Calculated properties

Formula; Symmetry; Functional; Formation energy [eV per atom]
Sc3AsSe2Br2; Immm; HSE06+D3; -1.9
KAcO2; P6_3/mmc, hexagonal; r²SCAN; -2.8
Ta3C2S2; P-3m1, trigonal; r²SCAN; -0.9
ScTcC2; P6_3/mmc, hexagonal; r²SCAN; -0.4